{"compound": "Mn₂GaCr₃Se₈", "space_group": "R3̄m", "method": "r²SCAN", "band gap pressure coefficient [meV/GPa]": -8.8, "calculated V(dE_g/dV) [eV]": 0.63, "calculated dE_g^dir/d ln V [eV]": 0.63, "d ln M/d ln V": 0.34, "bulk modulus (K) [GPa]": 72.0}
{"compound": "La₂MgSn₉", "space_group": "P4/mmm", "method": "r²SCAN", "calculated bandgap [eV]": 0.00}